Q: What does r2SCAN+rVV10 give for Bi$_2$EuCaRb$_2$ [P$\bar{4}$m2]?
A: The average net Bader charge per Rb atom is 0.73 e, the average net Bader charge per Ca atom is 1.35 e, the average net Bader charge per Eu atom is 1.17 e and the average net Bader charge per Bi atom is -1.99 e.